First-principles data

monoclinic Ca2BiTaO6 (space group P2_1/c, #14); PBE0; calculated bandgap 1.71 eV
IrRh2Sn (space group I4/mmm); MS2; calculated bandgap 0.00 eV
NaCl-type vanadium monoxide, on the lattice of VN; r2SCAN; calculated bandgap 0.00 eV
Pb3HfZrTiO9 (space group P3m1), +2% biaxial strain in the (0001) plane, other dimensions held; r2SCAN; calculated bandgap 3.18 eV
BaTiO3 (space group Amm2), +0.5% biaxial strain in the (001) plane; GLLB-SC; calculated bandgap 4.39 eV [lab value: BaTiO3 (perovskite): band gap 3.2 eV (approximate, undoped)]
CdPb5O6, sheet; GLLB-SC; calculated bandgap 4.36 eV
TiSnS4 (space group P-3m1); optB88-vdW; calculated bandgap 0.25 eV
orthorhombic In3Sb (space group Pmm2, #25), -3.6% biaxial strain in the (100) plane, other dimensions held; PBEsol; calculated bandgap 0.00 eV